Computed values

SrRh$_{2}$Zn (R$\bar{3}$m) by r2SCAN → mean atoms-in-molecules (AIM) basin volume for Sr 21.4 Å³, mean atoms-in-molecules (AIM) basin volume for Rh 24.6 Å³, mean atoms-in-molecules (AIM) basin volume for Zn 18.0 Å³
BaNiScS3 (Cmcm) by r2SCAN → cell volume per atom 21.1 Å^3/atom
Ba$_{2}$In$_{2}$Ga (C2/m) by r2SCAN → second-order elastic constant C$_{44}$ 25.4 GPa, second-order elastic constant C$_{55}$ 21.2 GPa, second-order elastic constant C$_{66}$ 12.5 GPa, second-order elastic constant C$_{15}$ -2.9 GPa, second-order elastic constant C$_{25}$ -0.7 GPa, second-order elastic constant C$_{35}$ -7.9 GPa
ScRuGa2 (Fm-3m) by r2SCAN → Im ε$_{inter}$ at ħω = 0.5 eV 51, Im ε$_{inter}$ at ħω = 0.75 eV 23, Im ε$_{inter}$ at ħω = 1 eV 10, Im ε$_{inter}$ at ħω = 1.25 eV 10, Im ε$_{inter}$ at ħω = 1.5 eV 13, Im ε$_{inter}$ at ħω = 2 eV 16
Sc$_{4}$PtAg$_{3}$ (P4/mmm) by r2SCAN → Im ε$_{inter}$ at ħω = 3 eV 6.8, Im ε$_{inter}$ at ħω = 5 eV 7.9
Mg$_{2}$VAu$_{8}$ (C2/m) by r2SCAN → V spin moment magnitude (with SOC) 2.37 μ_B
Zr$_{3}$CrAl$_{3}$Ge$_{2}$ (P$\bar{6}$2m) by r2SCAN → EFG V$_{zz}$ (Zr) 3.93 ×10²¹ V/m², asymmetry parameter of the electric field gradient at Zr 0.10, magnitude of e²qQ/h at the Zr site 16.7 MHz, highest zero-field quadrupole resonance frequency of the Zr nuclei 5.01 MHz, EFG V$_{zz}$ (Cr) 0.96 ×10²¹ V/m², asymmetry parameter of the electric field gradient at Cr 0.00
Sc$_{10}$In$_{3}$Te$_{3}$ (P$\bar{6}$2m) by r2SCAN → second-order elastic constant C$_{11}$ 144 GPa, second-order elastic constant C$_{12}$ 56.5 GPa, second-order elastic constant C$_{13}$ 32.2 GPa, second-order elastic constant C$_{33}$ 130 GPa, second-order elastic constant C$_{44}$ 46.2 GPa